At the anisotropic Eliashberg theory in r2SCAN level, Nb6PdPt (Pm-3) shows an anisotropic Migdal–Eliashberg critical temperature Tc calculated with r²SCAN of 11.7 K.

According to anisotropic Eliashberg theory in r2SCAN, cubic intermetallic TiTaRu2 (Fm-3m) has an anisotropic Migdal–Eliashberg critical temperature Tc calculated with r²SCAN of 7.6 K.

At the anisotropic Eliashberg theory in r2SCAN level, TaMoN (P4/nmm) shows an anisotropic Migdal–Eliashberg critical temperature Tc calculated with r²SCAN of 5.7 K.

At the anisotropic Eliashberg theory in r2SCAN level, NdNiSn (Pnma) shows an anisotropic Migdal–Eliashberg critical temperature Tc calculated with r²SCAN of 1.2 K.